* inverse spinel nickel aluminate in #91, plane: (0 0 1), along: 1 0 0: r²SCAN ideal strength τ_max for (001)[100] shear 29.2 GPa, shear strain at peak stress 25 %
* TiVB4 in P6/mmm, plane: (0 0 1), along: 1 0 0: r²SCAN ideal strength τ_max for (001)[100] shear 42.4 GPa, shear strain at peak stress 30 %
* La7Be3B39 in R3, plane: (0 0 1), along: 1 0 0: r²SCAN ideal strength τ_max for (001)[100] shear 25.7 GPa, shear strain at peak stress 21 %
* tantalum monoxide in #221, plane: (0 0 1), along: 1 0 0: r²SCAN ideal strength τ_max for (001)[100] shear 34.0 GPa, shear strain at peak stress 30 %
* TaTiBa₂O₆ in #123, plane: (0 0 1), along: 1 0 0: r²SCAN ideal strength τ_max for (001)[100] shear 20.4 GPa, shear strain at peak stress 22 %
* HfTa2N4H2 in P-3m1, plane: (0 0 1), along: 1 0 0: r²SCAN ideal strength τ_max for (001)[100] shear 0.9 GPa, shear strain at peak stress 4 %